Simulation summary

compound, system, theory, remark, Bader charge of Al (ground state) [e], "Bader charge of Al (with the core hole, counting its charge) [e]", adsorbate's gain of Bader electrons with the core hole (which overstates the charge transfer)
bare (110) face of GaAs, "Al atom (in C2H6Al; bonded to 2 C, and to 2 As of the surface) of the adsorbed product of the step AlMe3 → AlMe2* + Me*, coverage 0.74 × 10¹⁴ cm⁻²", r2SCAN on r2SCAN+rVV10 geometries, the product may have lower forms, 2.17, 1.73, 0.93